First-principles data

| Formula | Symmetry | System | Theory | Remark | Result |
|---|---|---|---|---|---|
| the reaction Ru(cod)(CO)2* → Ru(cod)(CO)* + CO* on Ru(0001) | - | cod: 1,5-cyclooctadiene | harmonic transition-state theory on rev-vdW-DF2 | this method missed its lab check on barriers | decadic logarithm of the forward rate coefficient in s⁻¹ at 200 °C 9.0; decadic logarithm of the forward rate coefficient in s⁻¹ at 300 °C 9.9; decadic logarithm of the forward rate coefficient in s⁻¹ at 400 °C 10.6; log10 of the reverse rate constant in s⁻¹ at 300 °C, per site at unit coverages 7.9 |
| second intermediate in the aqueous cleavage of the Si-O bond of Si(OH)2-O in the ring Si(OH)2O(Si(OH)2O) (a cluster model of strained SiO2) by HF with H3O⁺ | - | 3 further explicit waters, etchant at 1 mol/L, its parts already together, associative path; at this point: adduct | ωB97M-V/SMD//B3LYP-D4 | - | Si–O(leaving group) Wiberg bond index 0.46; IAO partial charge of the central Si 1.95 e; IAO atomic charge on the departing O atom -1.01 e; WBI of the newly formed Si–F bond 0.55 |
| rhombohedral yttrium oxyfluoride | R$\bar{3}$m, No. 166 | B interstitial (B$_\text{i}$) | r²SCAN | the spin is unsure; a lower state may be missing | no. of unpaired e⁻ (charge +3) 0.0; no. of unpaired e⁻ (charge +1) 0.0; no. of unpaired e⁻ (charge 0) 1; no. of unpaired e⁻ (charge -1) 2; no. of unpaired e⁻ (charge -2) 1; no. of unpaired e⁻ (charge -3) 0.0 |
| the gas-phase dissociative ionization e⁻ + TiMeF3 → TiF3 + CH3⁺ + 2 e⁻ | - | - | PBE0-D3(BJ)//ωB97X-D3(BJ) | not checked against measurements | thermodynamic threshold (T = 0 K) 12.39 eV |
| monoclinic HfO2 | P21/c | Nb on Hf's site, charge -1, spin 1, about C1 symmetry, nucleus: Nb with 7 O at 2.11 to 2.28 Å, part of the defect and with the most spin | PBEsol on HSE06 geometries | transition-metal guests' couplings missed their lab check; much of the isotropic part may be the PAW potential's error; the PAW potential put a test molecule's isotropic part far off; the orbital term is left out, and may be large | isotropic part of the ⁹³Nb hyperfine tensor -136 MHz |
| 4H-SiC(000$\bar{1}$):H | - | reaction H(g) + H* → H2(g) (abstraction by a radical) at a surface C atom, 0.98 nm² simulation cell | ωB97M-V//r²SCAN+rVV10 | r2SCAN+rVV10 missed its lab check on barriers | activation barrier relative to the adsorbed state 0.22 eV; TS energy vs. separated reactants 0.31 eV; barrier for the back reaction of the adsorbed products 0.43 eV; overall barrier height, largest energy difference between any state and a later, higher one, counting desorption 0.31 eV |
| VO(OH)(H$_{2}$O)$_{4}$⁺ (aq) | - | six-coordinate octahedral, total spin 1/2 | B3LYP-D4/C-PCM with 12 explicit outer waters | - | mean V–oxo bond distance 1.594 Å; average V–OH bond length 1.953 Å; average V–O distance to the coordinated water molecules 2.126 Å; avg. no. of H-bonds donated to outer H₂O 8.3; average hydrogen-bond number ⟨N$_{HB}$⟩ (donor: outer waters, acceptor: solute) 3.7 |
| N_Se in free-standing monolayer 1T-PtSe$_{2}$ | - | - | dielectric-dependent range-separated hybrid r²SCAN | a charge is only barely stable | favoured charge state q for E$_{F}$ in the middle of the gap 0.00 e; maximum stable charge state 1 e; lowest thermodynamically stable charge state -1 e |